First-principles data

## Cs2K2OBr2 in I4/mmm
MS-B86bl results
calculated electronic band gap: 1.9 eV

## BaAl2Se4 in I4/m, on the lattice of BaFe2Se4
hybrid DFT (HSE06) results
calculated electronic band gap: 2.9 eV

## Ag5InGe in P4/mmm
hybrid DFT (HSE06) results
calculated electronic band gap: 0.0 eV

## LiPd2Si in Fm-3m
SCAN results
calculated electronic band gap: 0.0 eV

## In2Ga4PAs5 in Pmm2, -1.2% uniaxial strain along [001]
DFT (r2SCAN) results
calculated electronic band gap: 0.7 eV

## CaPdZnGa2 in I-4m2
DFT (LDA) results
calculated electronic band gap: 0.0 eV

## SnSi3 in R-3m, -1.5% biaxial strain parallel to (0001)
hybrid DFT (HSE06) results
calculated electronic band gap: 0.5 eV

## ScAgCuIn in F-43m, +1% biaxial strain parallel to (001)
hybrid DFT (HSE06) results
calculated electronic band gap: 0.0 eV